Calculated properties

1. amorphous InGaZnO4 (cooled at 3 K/ps), O atom (neighbours Ga at 1.81 Å (which has 4 O), Zn at 1.90 Å (4 O), In at 2.08 Å (4 O); 2.91 Å from the defect) at interstitial H (charge -1; as H on metal; nearest metals In at 1.8 Å, Ga at 2.7 Å, Zn at 2.9 Å, Ga at 2.9 Å and In at 2.9 Å): r2SCAN (remark: such values missed their lab check; a learned potential made the glass; usually not the lowest form at this charge; includes a lasting rearrangement of the glass) nuclear quadrupole coupling constant C_Q of ¹⁷O 4.81 MHz, EFG asymmetry parameter η 0.69